Ir self-diffusion along the Σ7 (321)[-111] symmetric tilt grain boundary in fcc Ir
functional: PBEsol
remark: the same calculation in r2SCAN missed its lab check
migration barrier of the Ir vacancy (along [-111]): 0.67 eV
migration barrier of the Ir vacancy (along [1-45]): 1.35 eV
migration barrier of the Ir self-interstitial (along [-111]): 1.35 eV
migration barrier of the Ir self-interstitial (along [1-45]): 1.76 eV